First-principles data

Calculations on Co3CrSe4 (space group P-43m) with r²SCAN+U and HSE06 yield a static dielectric constant ε0 of 12.8.
With r²SCAN+U and HSE06, we obtain for MnUO4 (space group Imma) a static dielectric constant ε0 of 15.9.
With r²SCAN and r²SCAN+rVV10, we obtain for TlTbP2Se6 (space group P21) a static dielectric constant ε0 of 12.4.
With r²SCAN and r²SCAN+rVV10, we obtain for Ba2YGaS5 (space group Cmc21) a static dielectric constant ε0 of 11.8.
With DFT-r2SCAN, we obtain for CsC2AsH6Se2 (space group C2/c) a static dielectric constant ε0 of 4.8.
Calculations on Sn2P2Se6 (space group P21/c) with r²SCAN and r²SCAN+rVV10 yield a static dielectric constant ε0 of 41.3.
Calculations on Sr5SnSe6 (space group C2/m) with r²SCAN and r²SCAN+rVV10 yield a static dielectric constant ε0 of 19.3.
With r²SCAN+U and HSE06, we obtain for Ba4Mn3O7(BO3) (space group Amm2) a static dielectric constant ε0 of 17.6.
Calculations on Li8CoO6 (space group P63cm) with r²SCAN+U and HSE06 yield a static dielectric constant ε0 of 7.6.
Calculations on KHoS2 (space group R-3m) with r²SCAN and r²SCAN+rVV10 yield a static dielectric constant ε0 of 10.9.
With DFT-r2SCAN, we obtain for triclinic SmBO3 a static dielectric constant ε0 of 11.7. When SmBO3 (phase not stated) is measured, the static permittivity is 9.3 (ceramic, microwave frequency).
Calculations on ZnMoO4 (space group C2/c) with r²SCAN and r²SCAN+rVV10 yield a static dielectric constant ε0 of 15.2. Experimentally, ZnMoO4 (P-1) has a static permittivity of 8.67 (ceramic, microwave frequency).
Calculations on KNaSnF6 (space group Pna21) with DFT-r2SCAN yield a static dielectric constant ε0 of 4.8.
Calculations on KMnGa2(PO4)3·2H2O (space group C2/c) with r²SCAN+U and HSE06 yield a static dielectric constant ε0 of 8.5.
Calculations on BaLa4Cu5O12 (space group P4/m) with r²SCAN and HSE06 yield a static dielectric constant ε0 of 22.2.
With DFT-r2SCAN, we obtain for ZnWN2 (space group P63/mmc) a static dielectric constant ε0 of 29.9.